First-principles data

Formula; Space group; Case; Method; Remark; Result
β-CuCNS; R3m, #160; iodine incorporated on the sulfur sublattice, 1/8 substitution; TASK; -; "net spin moment of the cell 1.008 μB; largest spin moment on one atom 0.416 μB"
Mn7PdN2; P4/mmm; Cl substituting for N, 1 in 8; HSE03; doubtful; net spin moment of the cell 106.8 μB
SrGd2O4; Fd-3m, #227; yttrium incorporated on the strontium sublattice, 1/4 substitution; HSE06; doubtful; "net spin moment of the cell 56.5 μB; largest spin moment on one atom 6.870 μB"
zinc-blende GaSb; F-43m; Ni substituting for Ga, 1 in 16; LDA; doubtful: the moment doesn't fit the electron count, so bands are partly filled on this k-mesh; "net spin moment of the cell 1.889 μB; largest spin moment on one atom 0.709 μB"